Al3TeSe2 (C2/m) by PET-OMat-S+D3(BJ) (machine-learned potential) -> bulk modulus 22 GPa